- boron-doped wurtzite Ga₀.₇₅Sc₀.₂₅N (2.08% of cation sites), stress-free, one quasi-random Ga35Sc12BN48 cell: r²SCAN+rVV10 unit-cell volume per cation site 23.71 Å³, c/a ratio 1.586, mean wurtzite u value 0.3843
- barium-doped HfO₂ in the polar Pca2_1 phase, Ba on 3.12% of cation sites with compensating V_O on 1.56% of O sites, (111) film at -1% biaxial strain, one quasi-random Hf31BaO63 cell, uniform polarization reversal with oxygen crossing the cation planes, through Pbcm: r²SCAN+rVV10 cell volume per cation at the saddle point 32.62 Å³, calculated bandgap energy (at the transition state) 4.14 eV
- Bi-doped antipolar orthorhombic Pbca ZrO₂ with 12.5% Bi on the cation sites and 3.12% charge-compensating O vacancies on the O sites, stress-free, one quasi-random Zr28Bi4O62 cell: r²SCAN+rVV10 unit-cell volume per cation site 34.71 Å³
- wurtzite-type AlN with calcium substituted on 4.17% and vanadium on 2.08% of the cation sites, stress-free, one quasi-random Al45Ca2VN48 cell, uniform polarization reversal through the layered hexagonal structure: r²SCAN+rVV10 cell volume per cation at the saddle point 20.11 Å³, lattice parameter ratio c/a of the transition-state structure 1.299, calculated bandgap energy (at the transition state) 0.81 eV